When orthorhombic ordered Ta0.5Nb0.5Ru (space group Pmmm) is calculated with PBE, the lattice constant a is 3.060 Å, the lattice constant b is 3.403 Å, the lattice constant c is 6.134 Å, the density is 12.37 g/cm³ and the mean distance to the nearest neighbour is 2.751 Å.

We ran PBEsol on monoclinic CuIn4AuSn4 (space group C2) (-0.75% equibiaxial strain in (001)) and found that its lattice constant a is 6.413 Å, its lattice constant b is 11.57 Å, its lattice constant c is 6.319 Å, its density is 8.463 g/cm³, its mean distance to the nearest neighbour is 2.743 Å and its shortest distance from Au to its first shell of neighbours is 2.813 Å.

We ran LDA on VTaSi2 (space group Pmmm) (at 10 GPa) and found that its lattice constant a is 3.302 Å, its lattice constant b is 3.736 Å, its lattice constant c is 4.281 Å, its density is 9.058 g/cm³, its mean distance to the nearest neighbour is 2.493 Å and its shortest distance from V to its first shell of neighbours is 2.493 Å.

When GdYN2 (space group P-6m2) (at 15 GPa) is calculated with PBEsol, the lattice constant a is 3.884 Å, the lattice constant c is 4.776 Å, the density is 7.297 g/cm³, the mean distance to the nearest neighbour is 2.242 Å, the shortest distance from N to its first shell of neighbours is 2.242 Å and the longest distance from N to its first shell of neighbours is 2.388 Å.

When hexagonal TaMoS4 (space group P-6m2) is calculated with PBE+D3(BJ), the lattice constant a is 3.228 Å, the lattice constant c is 11.99 Å, the density is 6.214 g/cm³ and the mean distance to the nearest neighbour is 2.434 Å.

When tetragonal PbGeSi14 (space group P-42m) is calculated with PBE, the lattice constant a is 5.578 Å, the lattice constant c is 11.16 Å, the density is 3.220 g/cm³, the mean distance to the nearest neighbour is 2.399 Å, the shortest distance from Si to its first shell of neighbours is 2.375 Å and the longest distance from Si to its first shell of neighbours is 2.597 Å.

When tetragonal GeBi2S2Te2 (space group I-4m2) (P = 4 GPa) is calculated with r2SCAN, the lattice constant a is 5.773 Å, the lattice constant c is 11.71 Å, the density is 6.891 g/cm³, the mean distance to the nearest neighbour is 2.830 Å, the shortest distance from S to its first shell of neighbours is 2.822 Å and the longest distance from S to its first shell of neighbours is 2.889 Å.

We ran PBE on tetragonal HgSiN2 (space group I-42d) (P = 2.5 GPa) and found that its lattice constant a is 4.851 Å, its lattice constant c is 8.352 Å, its density is 8.676 g/cm³, its mean distance to the nearest neighbour is 1.901 Å and its shortest distance from Hg to another atom is 2.339 Å.